{"compound": "WMoSe2S2", "space_group": "P-3m1", "method": "r2SCAN+rVV10", "hole effective mass in the ab plane [m0]": 0.63, "effective hole mass along the crystallographic c axis [m0]": 5.1}
{"compound": "BaCrOsO6", "space_group": "P312", "method": "r²SCAN", "hole effective mass in the ab plane [m0]": 0.64}